clean (001)-oriented monoclinic HfO2 surface, surface Hf atom (bonded to 6 O, and to Cl of the adsorbate; 1.1 Å below the adsorbate-free surface's top heavy atom) beside intact adsorbed ZrCl4, coverage 0.95 per nm² / PBEsol ΔSCF on r2SCAN+rVV10 geometries (remark: its lab check passed, but had no case like this; the surface is metastable, as it has a lower form; partly dissociated, with a bond stretched by over 18%; its calibration, in a metal, may not carry over; a bond of the surface opens; less sure for a transition metal in a compound) / Hf 4f7/2 BE (vs. E_vac of the adsorbate-free surface, one-point calibration to experiment): 21.90 eV